formula; space group; functional; total magnetic moment per atom [μ_B/atom]
K2SnBr6; P1, No. 1; PBEsol; 0.0